Calculated properties

intermetallic Fe2Pt9Ga (space group P4/mmm) by r2SCAN -> electron occupation of the 4p subshell per gallium atom 2.2, DOS-weighted average of E − E_F over occupied Ga 4p states -5.02 eV
Cd3NpO6 (cadmium neptunium oxide) (space group R-3) by r²SCAN+U -> electron occupation of the 2p subshell per oxygen atom 4.9, oxygen 2p band centre (filled states only, valence band top at zero) -2.01 eV
intermetallic Dy5Bi3 (space group Pnma) by r²SCAN+rVV10 -> electron occupation of the 5d subshell per dysprosium atom 2.2, DOS-weighted average of E − E_F over occupied Dy 5d states -1.87 eV, electron occupation of the 6s subshell per bismuth atom 1.6, DOS-weighted average of E − E_F over occupied Bi 6s states -11.46 eV, electron occupation of the 6p subshell per bismuth atom 3.7, DOS-weighted average of E − E_F over occupied Bi 6p states -3.07 eV
BaSb2O6 (space group Fddd) by r2SCAN -> electron occupation of the 2p subshell per oxygen atom 5.1, oxygen 2p band centre (filled states only, valence band top at zero) -1.89 eV
PbAt4O12 (space group P-1) by r2SCAN -> electron occupation of the 2p subshell per oxygen atom 4.9, oxygen 2p band centre (filled states only, valence band top at zero) -2.09 eV
RhGeTe (space group Pbca) by r2SCAN -> electron occupation of the 4d subshell per rhodium atom 8.3, rhodium 4d band centre (filled states only, valence band top at zero) -2.63 eV, electron occupation of the 4s subshell per germanium atom 1.5, germanium 4s band centre (filled states only, valence band top at zero) -8.13 eV, electron occupation of the 4p subshell per germanium atom 2.5, germanium 4p band centre (filled states only, valence band top at zero) -3.09 eV
BaLaBiCuO5 (space group P4mm) by r²SCAN+U -> electron occupation of the 6s subshell per bismuth atom 1.7, bismuth 6s band centre (filled states only, valence band top at zero) -8.74 eV, electron occupation of the 6p subshell per bismuth atom 1.4, bismuth 6p band centre (filled states only, valence band top at zero) -4.30 eV, electron occupation of the 3d subshell per copper atom 9.2, copper 3d band centre (filled states only, valence band top at zero) -4.22 eV
Na2SnS3·7H2O (space group P-1) by r²SCAN+rVV10 -> electron occupation of the 5s subshell per tin atom 1.2, tin 5s band centre (filled states only, valence band top at zero) -7.65 eV, electron occupation of the 5p subshell per tin atom 1.9, tin 5p band centre (filled states only, valence band top at zero) -4.71 eV, electron occupation of the 2p subshell per oxygen atom 5.0, oxygen 2p band centre (filled states only, valence band top at zero) -4.33 eV
La2Pt4AsP3 (space group P-4m2) by r2SCAN -> electron occupation of the 4s subshell per arsenic atom 1.6, DOS-weighted average of E − E_F over occupied As 4s states -11.76 eV, electron occupation of the 4p subshell per arsenic atom 3.4, DOS-weighted average of E − E_F over occupied As 4p states -4.72 eV, electron occupation of the 3p subshell per phosphorus atom 3.5, DOS-weighted average of E − E_F over occupied P 3p states -4.73 eV
C6H6N4O4 (space group P-1) by r²SCAN+rVV10 -> electron occupation of the 2p subshell per carbon atom 2.5, carbon 2p band centre (filled states only, valence band top at zero) -5.47 eV, electron occupation of the 1s subshell per hydrogen atom 0.5, hydrogen 1s band centre (filled states only, valence band top at zero) -7.16 eV, electron occupation of the 2p subshell per oxygen atom 4.4, oxygen 2p band centre (filled states only, valence band top at zero) -3.90 eV
Mg4MnRh5 (space group P4/mmm) by r2SCAN -> electron occupation of the 3d subshell per manganese atom 5.5, DOS-weighted average of E − E_F over occupied Mn 3d states -2.71 eV, electron occupation of the 4d subshell per rhodium atom 8.8, DOS-weighted average of E − E_F over occupied Rh 4d states -1.93 eV
RbKRuF6 (rubidium potassium ruthenium fluoride) (space group P312) by r2SCAN -> electron occupation of the 4p subshell per rubidium atom 6.0, rubidium 4p band centre (filled states only, valence band top at zero) -9.94 eV, electron occupation of the 3p subshell per potassium atom 6.0, potassium 3p band centre (filled states only, valence band top at zero) -12.57 eV, electron occupation of the 4d subshell per ruthenium atom 5.6, ruthenium 4d band centre (filled states only, valence band top at zero) -4.11 eV
Sr2InGaO5 (strontium indium gallium oxide) (space group Cmc2_1) by r2SCAN -> electron occupation of the 5s subshell per indium atom 0.6, indium 5s band centre (filled states only, valence band top at zero) -4.43 eV, electron occupation of the 5p subshell per indium atom 0.7, indium 5p band centre (filled states only, valence band top at zero) -2.56 eV, electron occupation of the 4s subshell per gallium atom 0.5, gallium 4s band centre (filled states only, valence band top at zero) -5.38 eV
intermetallic Y2Zr3Ir2 (space group C2/m) by r2SCAN -> electron occupation of the 4d subshell per yttrium atom 2.0, DOS-weighted average of E − E_F over occupied Y 4d states -1.69 eV, electron occupation of the 4d subshell per zirconium atom 3.0, DOS-weighted average of E − E_F over occupied Zr 4d states -2.14 eV, electron occupation of the 5d subshell per iridium atom 8.0, DOS-weighted average of E − E_F over occupied Ir 5d states -3.27 eV
intermetallic Mn2Au4Zn3 (space group C2/m) by r2SCAN -> electron occupation of the 3d subshell per manganese atom 5.5, DOS-weighted average of E − E_F over occupied Mn 3d states -3.51 eV, electron occupation of the 5d subshell per gold atom 9.7, DOS-weighted average of E − E_F over occupied Au 5d states -5.21 eV, electron occupation of the 3d subshell per zinc atom 10, DOS-weighted average of E − E_F over occupied Zn 3d states -7.83 eV
La2Pt3Al4Si (lanthanum platinum aluminum silicide) (space group P-4m2) by r2SCAN -> electron occupation of the 3p subshell per aluminum atom 2.1, DOS-weighted average of E − E_F over occupied Al 3p states -3.34 eV, electron occupation of the 3p subshell per silicon atom 2.8, DOS-weighted average of E − E_F over occupied Si 3p states -3.67 eV
Sc2Au2GeSi (space group Pm) by r2SCAN -> electron occupation of the 4p subshell per germanium atom 3.4, germanium 4p band centre (filled states only, valence band top at zero) -2.92 eV, electron occupation of the 3p subshell per silicon atom 3.3, silicon 3p band centre (filled states only, valence band top at zero) -3.04 eV
intermetallic Zr2Fe (space group C2/m) by r2SCAN -> electron occupation of the 4d subshell per zirconium atom 3.1, DOS-weighted average of E − E_F over occupied Zr 4d states -1.67 eV, electron occupation of the 3d subshell per iron atom 6.9, DOS-weighted average of E − E_F over occupied Fe 3d states -1.96 eV
intermetallic La2NiAu (space group P2_1/m) by r2SCAN -> electron occupation of the 5d subshell per lanthanum atom 2.3, DOS-weighted average of E − E_F over occupied La 5d states -1.98 eV, electron occupation of the 4f subshell per lanthanum atom 0.2, DOS-weighted average of E − E_F over occupied La 4f states -1.74 eV, electron occupation of the 3d subshell per nickel atom 8.9, DOS-weighted average of E − E_F over occupied Ni 3d states -1.74 eV
CsNiTc2O8 (cesium nickel technetium oxide) (space group P-1) by r²SCAN+U -> electron occupation of the 5p subshell per cesium atom 6.0, DOS-weighted average of E − E_F over occupied Cs 5p states -8.82 eV, electron occupation of the 3d subshell per nickel atom 8.2, DOS-weighted average of E − E_F over occupied Ni 3d states -4.50 eV, electron occupation of the 4d subshell per technetium atom 4.3, DOS-weighted average of E − E_F over occupied Tc 4d states -7.26 eV
intermetallic YNi5Al7 (space group Imm2) by r2SCAN -> electron occupation of the 4d subshell per yttrium atom 2.5, DOS-weighted average of E − E_F over occupied Y 4d states -2.61 eV, electron occupation of the 3d subshell per nickel atom 8.9, DOS-weighted average of E − E_F over occupied Ni 3d states -2.15 eV, electron occupation of the 3p subshell per aluminum atom 2.3, DOS-weighted average of E − E_F over occupied Al 3p states -3.83 eV
Mg2CuAuSb2 (space group Pm) by r2SCAN -> electron occupation of the 3d subshell per copper atom 9.8, DOS-weighted average of E − E_F over occupied Cu 3d states -4.08 eV, electron occupation of the 5d subshell per gold atom 9.7, DOS-weighted average of E − E_F over occupied Au 5d states -6.09 eV, electron occupation of the 5s subshell per antimony atom 1.8, DOS-weighted average of E − E_F over occupied Sb 5s states -10.31 eV
Nb2O2F3 (space group C2/c) by r2SCAN -> electron occupation of the 4d subshell per niobium atom 2.9, niobium 4d band centre (filled states only, valence band top at zero) -4.25 eV, electron occupation of the 2p subshell per oxygen atom 4.8, oxygen 2p band centre (filled states only, valence band top at zero) -5.71 eV, electron occupation of the 2p subshell per fluorine atom 5.6, fluorine 2p band centre (filled states only, valence band top at zero) -6.69 eV
intermetallic ZrTiMoPd (space group F-43m) by r2SCAN -> electron occupation of the 4d subshell per palladium atom 9.1, DOS-weighted average of E − E_F over occupied Pd 4d states -4.09 eV
Sr2Pd6Sb3 (space group P-62m) by r2SCAN -> electron occupation of the 4d subshell per palladium atom 9.4, DOS-weighted average of E − E_F over occupied Pd 4d states -2.81 eV, electron occupation of the 5s subshell per antimony atom 1.6, DOS-weighted average of E − E_F over occupied Sb 5s states -9.97 eV, electron occupation of the 5p subshell per antimony atom 3.7, DOS-weighted average of E − E_F over occupied Sb 5p states -3.39 eV
BaPtF6 (space group R-3m) by r2SCAN -> electron occupation of the 5p subshell per barium atom 6.0, barium 5p band centre (filled states only, valence band top at zero) -10.01 eV, electron occupation of the 5d subshell per platinum atom 7.4, platinum 5d band centre (filled states only, valence band top at zero) -3.12 eV, electron occupation of the 2p subshell per fluorine atom 5.6, fluorine 2p band centre (filled states only, valence band top at zero) -3.36 eV
C6H8ClNO2 (space group P-1) by r²SCAN+rVV10 -> electron occupation of the 2p subshell per carbon atom 2.6, carbon 2p band centre (filled states only, valence band top at zero) -5.39 eV, electron occupation of the 1s subshell per hydrogen atom 0.6, hydrogen 1s band centre (filled states only, valence band top at zero) -6.17 eV, electron occupation of the 2p subshell per oxygen atom 4.7, oxygen 2p band centre (filled states only, valence band top at zero) -4.33 eV
In2Ga3 (space group Fdd2) by r2SCAN -> electron occupation of the 4p subshell per gallium atom 2.0, DOS-weighted average of E − E_F over occupied Ga 4p states -3.81 eV
C2H6N2S (space group P-1) by r²SCAN+rVV10 -> electron occupation of the 2p subshell per carbon atom 2.5, carbon 2p band centre (filled states only, valence band top at zero) -5.58 eV, electron occupation of the 1s subshell per hydrogen atom 0.6, hydrogen 1s band centre (filled states only, valence band top at zero) -6.32 eV, electron occupation of the 2p subshell per nitrogen atom 3.8, nitrogen 2p band centre (filled states only, valence band top at zero) -5.70 eV
Nb2Rh2SnGe (niobium rhodium tin germanide) (space group Pm) by r2SCAN -> electron occupation of the 4d subshell per niobium atom 4.1, niobium 4d band centre (filled states only, valence band top at zero) -2.03 eV, electron occupation of the 4d subshell per rhodium atom 8.2, rhodium 4d band centre (filled states only, valence band top at zero) -3.01 eV, electron occupation of the 5s subshell per tin atom 1.3, tin 5s band centre (filled states only, valence band top at zero) -7.71 eV
K5AmO5 (space group C2/m) by r2SCAN -> electron occupation of the 3p subshell per potassium atom 5.9, potassium 3p band centre (filled states only, valence band top at zero) -13.43 eV, electron occupation of the 6d subshell per americium atom 1.5, americium 6d band centre (filled states only, valence band top at zero) -2.60 eV, electron occupation of the 5f subshell per americium atom 5.8, americium 5f band centre (filled states only, valence band top at zero) -1.34 eV
La3CuO2Se3 (space group Pnma) by r2SCAN -> electron occupation of the 2p subshell per oxygen atom 4.7, oxygen 2p band centre (filled states only, valence band top at zero) -3.72 eV, electron occupation of the 4p subshell per selenium atom 4.7, selenium 4p band centre (filled states only, valence band top at zero) -2.87 eV